Simulation summary

Formula  Space group  Case  experimental value  Functional  Remark  Result
Zr2Te3SeCl4  No. 8  [100], [010] shear strain component = +4.5%  -  GGA-PBEsol  doubtful: it relaxed to a cell whose proportions differ from the given one's by over 8%  minimum optical phonon frequency ω_min at the Γ point (imaginary modes negative) 56.59 cm^-1
Sn3As2SeS5  No. 1  under biaxial strain of +1% in the (010) plane  -  SOGGA  -  minimum optical phonon frequency ω_min at the Γ point (imaginary modes negative) 33.75 cm^-1
Pb2GeSiO8  No. 12  cell parameters taken from Sn2GeSiO8  -  r²SCAN  doubtful: a control may not isolate what it is meant to, or may not be quite as described  minimum optical phonon frequency ω_min at the Γ point (imaginary modes negative) 69.95 cm^-1; average electronic part of the relative permittivity 4.848
Ta3Ti2CN4  No. 187  -  -  PET-OMat-S (machine-learned potential)  -  minimum optical phonon frequency ω_min at the Γ point (imaginary modes negative) 68.66 cm^-1
Hf2GaZn3  No. 166  -  -  GGA-PBEsol  -  minimum optical phonon frequency ω_min at the Γ point (imaginary modes negative) 91.32 cm^-1; phonon-induced electrical resistivity parallel to the basal plane at 300 K 34.38 μΩ-cm; 300 K lattice-scattering resistivity along c 33.22 μΩ-cm; e-ph coupling constant 0.386; electron MFP at 300 K 4.083 nm
CaAgAs  No. 186  -  -  GGA-PBEsol  -  minimum optical phonon frequency ω_min at the Γ point (imaginary modes negative) 68.69 cm^-1
Au3SbSe4  No. 215  -  -  GGA-PBEsol  -  minimum optical phonon frequency ω_min at the Γ point (imaginary modes negative) -43.13 cm^-1
Sc4IrAu  No. 123  -  -  PET-OMat-S (machine-learned potential)  -  minimum optical phonon frequency ω_min at the Γ point (imaginary modes negative) 53.24 cm^-1
LuGaF6  R-3  -  -  SevenNet-0 (machine-learned potential)  -  minimum optical phonon frequency ω_min at the Γ point (imaginary modes negative) 45.05 cm^-1
Li4TiS4  No. 121  -  -  HSE  -  minimum optical phonon frequency ω_min at the Γ point (imaginary modes negative) 119.3 cm^-1
SiO2  C2  -0.8% biaxial strain in the (010) plane  -  HISS  -  minimum optical phonon frequency ω_min at the Γ point (imaginary modes negative) 31.82 cm^-1
YNi2Ge  No. 194  -  -  SevenNet-0 (machine-learned potential)  -  minimum optical phonon frequency ω_min at the Γ point (imaginary modes negative) 78.94 cm^-1
CuPtF6  No. 148  -1% uniaxial deformation along [0001]  -  GGA-PBEsol  -  minimum optical phonon frequency ω_min at the Γ point (imaginary modes negative) 122.3 cm^-1
CuIn2  No. 225  -  -  BEEF-vdW  -  minimum optical phonon frequency ω_min at the Γ point (imaginary modes negative) 109.8 cm^-1
LaTaN2O  No. 26  -  -  r²SCAN  -  minimum optical phonon frequency ω_min at the Γ point (imaginary modes negative) 68.00 cm^-1
ZnAl2O4 spinel  Fd-3m  -1% biaxial strain in the (001) plane  unstrained ZnAl2O4 (Fd-3m): thermal conductivity = 27.3 W/(m K) (ceramic, 97.0% dense, xenon flash)  GGA-PBEsol  -  minimum optical phonon frequency ω_min at the Γ point (imaginary modes negative) 189.7 cm^-1; direction-averaged lattice contribution to the thermal conductivity at 300 K 30.41 W/(m K); lattice thermal conductivity κ⊥ (normal to c) at 300 K 30.36 W/(m K); lattice contribution to the c-axis thermal conductivity at 300 K 30.52 W/(m K); direction-averaged lattice contribution to the thermal conductivity at 300 K with every element isotopically pure 31.30 W/(m K)